The (10-10) surface of ScRuP (P-62m) (ending in Sc over P) was studied in DFT-r2SCAN, where its outward shift δz of outer Sc atoms with respect to mid-slab equals -0.08 angstrom.